Compound	Case	Functional	Remark	Result
SiO₂ (amorphous)	one HCl molecule, at one supercell's bottleneck, ringed by 7 Si and 7 O atoms and centred 2.1 Å from the nearest atom of the empty host, with a closest H–O contact of 2.06 Å	transition-state theory on r2SCAN+rVV10	not checked against measurements; a learned potential made the glass; may hold only below about 10^5 Pa; uncertain by an order of magnitude or more; a real film may be far more permeable	log10 permeability coefficient (mol m⁻¹ s⁻¹ Pa⁻¹) for that cell at 25 °C, dilute gas -33.7
AlN (amorphous)	one He atom	transition-state theory on r2SCAN+rVV10	not checked against measurements; a learned potential made the glass; uncertain by an order of magnitude or more; a real film may be far more permeable; in some cells counted from a lower form of the glass	dilute-gas permeability at 25 °C (log10 of the value in mol/(m s Pa), median of 5 cells) -55.7; dilute-gas permeability at 200 °C (log10 of the value in mol/(m s Pa), median of 5 cells) -40.1; dilute-gas permeability at 400 °C (log10 of the value in mol/(m s Pa), median of 5 cells) -32.2
HfSiO₄ (amorphous)	one Ne atom	transition-state theory on r2SCAN on r2SCAN+rVV10 geometries	not checked against measurements; a learned potential made the glass; uncertain by an order of magnitude or more; a real film may be far more permeable; in some cells the top is approximate, as no saddle converged	dilute-gas permeability at 25 °C (log10 of the value in mol/(m s Pa), median of 5 cells) -29.5; dilute-gas permeability at 200 °C (log10 of the value in mol/(m s Pa), median of 5 cells) -23.7; dilute-gas permeability at 400 °C (log10 of the value in mol/(m s Pa), median of 5 cells) -20.8; dilute-gas permeability at 900 °C (log10 of the value in mol/(m s Pa), median of 5 cells) -17.8
amorphous SiO₂ with one OH group per six Si atoms (Si₃₆O₇₅H₆ model)	one Ne atom, bottleneck site of one supercell, within a ring formed by 7 Si and 7 O atoms, centred 2.01 Å from the closest atom of the undistorted network, shortest contact Ne···H = 2.16 Å	transition-state theory on r2SCAN+rVV10	not checked against measurements; the glass is a bond-switching model; uncertain by an order of magnitude or more; a real film may be far more permeable	log10 permeability coefficient (mol m⁻¹ s⁻¹ Pa⁻¹) for that cell at 25 °C, dilute gas -22.2; log10 permeability coefficient (mol m⁻¹ s⁻¹ Pa⁻¹) for that cell at 200 °C, dilute gas -19.1; log10 permeability coefficient (mol m⁻¹ s⁻¹ Pa⁻¹) for that cell at 400 °C, dilute gas -17.6
OSG (SiCOH) with a Si-CH₂-Si to Si-O-Si ratio of 1:3 (Si₃₂C₁₆O₄₈H₃₂ cell)	one NO molecule, bottleneck of a single cell, ring of 10 Si + 3 C + 7 O, center 1.62 Å from nearest unperturbed host atom, min. contact O–H 2.10 Å	transition-state theory on r2SCAN+rVV10	not checked against measurements; the glass is a bond-switching model; the search can miss sites where the gas takes an electron or reacts; uncertain by an order of magnitude or more; a real film may be far more permeable	log10 permeability coefficient (mol m⁻¹ s⁻¹ Pa⁻¹) for that cell at 25 °C, dilute gas -25.9; log10 permeability coefficient (mol m⁻¹ s⁻¹ Pa⁻¹) for that cell at 200 °C, dilute gas -22.1; log10 permeability coefficient (mol m⁻¹ s⁻¹ Pa⁻¹) for that cell at 400 °C, dilute gas -20.0
B/P co-doped amorphous silica (3 B and 2 P per 14 Si, Si₂₈B₆P₄O₇₅ supercell)	one NH3 molecule, bottleneck geometry for a single cell: centre to nearest atom of the empty glass 2.12 Å, ring composition 9 Si, 1 P and 10 O, shortest guest–glass separation H···O 1.93 Å	transition-state theory on r2SCAN+rVV10	not checked against measurements; the glass is a bond-switching model; a lower path may be missing; uncertain by an order of magnitude or more; a real film may be far more permeable	log10 permeability coefficient (mol m⁻¹ s⁻¹ Pa⁻¹) for that cell at 200 °C, dilute gas -22.7; log10 permeability coefficient (mol m⁻¹ s⁻¹ Pa⁻¹) for that cell at 400 °C, dilute gas -20.6; log10 permeability coefficient (mol m⁻¹ s⁻¹ Pa⁻¹) for that cell at 900 °C, dilute gas -18.3
TiO₂ (amorphous)	one He atom	transition-state theory on PBE0-D3(BJ) on r2SCAN+rVV10 geometries	not checked against measurements; a learned potential made the glass; uncertain by an order of magnitude or more; a real film may be far more permeable; in some cells what the saddle joins is unconfirmed, or the barrier is only a lower bound for its path	dilute-gas permeability at 25 °C (log10 of the value in mol/(m s Pa), median of 5 cells) -35.8; dilute-gas permeability at 200 °C (log10 of the value in mol/(m s Pa), median of 5 cells) -27.5; dilute-gas permeability at 400 °C (log10 of the value in mol/(m s Pa), median of 5 cells) -23.3
porous organosilicate glass (SiCOH) with two methyl groups to three Si (modelled as Si27C18O45H54)	one Kr atom, at one cell's bottleneck, centred 2.64 Å from the nearest atom of the undisturbed glass, closest contact Kr to H 2.87 Å	transition-state theory on r2SCAN+rVV10	not checked against measurements; the glass is a bond-switching model; a lower path may be missing; the top is approximate, as no saddle converged; uncertain by an order of magnitude or more; a real film may be far more permeable	log10 permeability coefficient (mol m⁻¹ s⁻¹ Pa⁻¹) for that cell at 25 °C, dilute gas -11.8; log10 permeability coefficient (mol m⁻¹ s⁻¹ Pa⁻¹) for that cell at 200 °C, dilute gas -12.5; log10 permeability coefficient (mol m⁻¹ s⁻¹ Pa⁻¹) for that cell at 400 °C, dilute gas -12.7
ZrO₂ (amorphous)	one He atom	transition-state theory on r2SCAN+rVV10	not checked against measurements; a learned potential made the glass; uncertain by an order of magnitude or more; a real film may be far more permeable	dilute-gas permeability at 25 °C (log10 of the value in mol/(m s Pa), median of 5 cells) -46.7; dilute-gas permeability at 200 °C (log10 of the value in mol/(m s Pa), median of 5 cells) -34.4; dilute-gas permeability at 400 °C (log10 of the value in mol/(m s Pa), median of 5 cells) -28.1
a-SiC:H with 42 at.% H (modeled as Si₄₀C₄₄H₆₀)	one Kr atom	transition-state theory on rev-vdW-DF2 on r2SCAN+rVV10 geometries	not checked against measurements; the glass is a bond-switching model; uncertain by an order of magnitude or more; a real film may be far more permeable	dilute-gas permeability at 25 °C (log10 of the value in mol/(m s Pa), median of 5 cells) -61.5; dilute-gas permeability at 200 °C (log10 of the value in mol/(m s Pa), median of 5 cells) -44.1; dilute-gas permeability at 400 °C (log10 of the value in mol/(m s Pa), median of 5 cells) -35.2
OSG network (SiCOH) of composition Si₂₂C₂₂O₃₃H₆₆ with as many CH3 groups as silicon atoms	one CH4 molecule	transition-state theory on r2SCAN+rVV10	not checked against measurements; the glass is a bond-switching model; uncertain by an order of magnitude or more; a real film may be far more permeable; in some cells what the saddle joins is unconfirmed, or the top is approximate, as no saddle converged, or the gas only turns or shifts at the saddle, or a lower path may be missing, or one of the path's saddles is unconfirmed, so the barrier may be too low	dilute-gas permeability at 25 °C (log10 of the value in mol/(m s Pa), median of 5 cells) -20.0; dilute-gas permeability at 200 °C (log10 of the value in mol/(m s Pa), median of 5 cells) -17.8; dilute-gas permeability at 400 °C (log10 of the value in mol/(m s Pa), median of 5 cells) -16.6
a-BN (sp²)	one NH3 molecule, at the bottleneck found in one amorphous cell, encircled by 8 B and 8 N atoms, centered 1.71 Å from the closest unperturbed network atom, H and B making the closest contact at 1.95 Å	transition-state theory on r2SCAN+rVV10	not checked against measurements; the glass is a bond-switching model; may hold only below about 10^-11 Pa; for the intact gas, which may also react with the glass; a lower path may be missing; uncertain by an order of magnitude or more; a real film may be far more permeable	log10 permeability coefficient (mol m⁻¹ s⁻¹ Pa⁻¹) for that cell at 25 °C, dilute gas -58.4
non-crystalline SiOₓ of composition x = 1.75 (Si₄₀O₇₀ cell)	one Ar atom, at one supercell's bottleneck, ringed by 7 Si and 6 O atoms and centred 2.44 Å from the nearest atom of the empty host, with a closest Ar–O contact of 2.71 Å	transition-state theory on r2SCAN+rVV10	not checked against measurements; the glass is a bond-switching model; may hold only below about 10^5 Pa; uncertain by an order of magnitude or more; a real film may be far more permeable	log10 permeability coefficient (mol m⁻¹ s⁻¹ Pa⁻¹) for that cell at 25 °C, dilute gas -25.2
carbon-doped oxide (SiCOH) with one CH3 for every three Si (amorphous Si₃₀C₁₀O₅₅H₃₀ model)	one HF molecule, bottleneck aperture in one simulation box, ringed by 10 Si and 10 O atoms, centered 2.62 Å from the closest atom of the empty glass, 2.14 Å H-to-H closest contact	transition-state theory on r2SCAN+rVV10	not checked against measurements; the glass is a bond-switching model; uncertain by an order of magnitude or more; a real film may be far more permeable	log10 permeability coefficient (mol m⁻¹ s⁻¹ Pa⁻¹) for that cell at 200 °C, dilute gas -11.1; log10 permeability coefficient (mol m⁻¹ s⁻¹ Pa⁻¹) for that cell at 400 °C, dilute gas -11.6
amorphous SiBCN with 8% H (modelled as Si28B24N54C8H10)	one NH3 molecule, at one cell's bottleneck, in a ring of 3 Si, 4 B, 1 C and 6 N atoms, centred 1.67 Å from the nearest atom of the undisturbed glass, closest contact H to N 1.84 Å	transition-state theory on r2SCAN+rVV10	not checked against measurements; the glass is a bond-switching model; may hold only below about 10^-8 Pa; for the intact gas, which may also react with the glass; a lower path may be missing; uncertain by an order of magnitude or more; a real film may be far more permeable	log10 permeability coefficient (mol m⁻¹ s⁻¹ Pa⁻¹) for that cell at 25 °C, dilute gas -44.8
hydrogenated amorphous silicon carbonitride (SiCN:H) with 21% H (modelled as Si46N32C26H28)	one Xe atom	transition-state theory on PBE0-D3(BJ) on r2SCAN+rVV10 geometries	not checked against measurements; the glass is a bond-switching model; uncertain by an order of magnitude or more; a real film may be far more permeable; in some cells counted from a lower form of the glass, or the gas only turns or shifts at the saddle	dilute-gas permeability at 25 °C (log10 of the value in mol/(m s Pa), median of 5 cells) -85.8; dilute-gas permeability at 200 °C (log10 of the value in mol/(m s Pa), median of 5 cells) -59.4; dilute-gas permeability at 400 °C (log10 of the value in mol/(m s Pa), median of 5 cells) -46.1